Computed values

TlScCl2F4 (C2/m) by r2SCAN meta-GGA -> density ρ 4.579 g/cm3, mean distance to the closest neighbouring atom 2.136 Å, unit-cell parameter b 6.448 Å, angle between the a and c axes of the conventional cell 119.4 deg, average of the 4 shortest interatomic distances from the Sc site 1.988 Å
InGa₅Sb₆ (No. 25) by r2SCAN meta-GGA -> density ρ 5.540 g/cm3, mean distance to the closest neighbouring atom 2.668 Å, unit-cell edge length a 4.387 Å, unit-cell parameter b 13.18 Å, length of lattice vector c 6.189 Å, average of the 4 shortest interatomic distances from the Sb site 2.687 Å
TaTi2Mo9 (Immm) by r2SCAN meta-GGA -> density ρ 9.998 g/cm3, mean distance to the closest neighbouring atom 2.705 Å, unit-cell edge length a 4.449 Å, unit-cell parameter b 8.965 Å, length of lattice vector c 9.496 Å, average distance d_avg from Ti to the 14 nearest atoms 2.917 Å
ZrTiHf₂O₈ (No. 71) by r2SCAN meta-GGA -> density ρ 7.182 g/cm3, mean distance to the closest neighbouring atom 2.017 Å, unit-cell edge length a 6.326 Å, unit-cell parameter b 6.751 Å, length of lattice vector c 6.758 Å, average of the 6 shortest interatomic distances from the Hf site 2.074 Å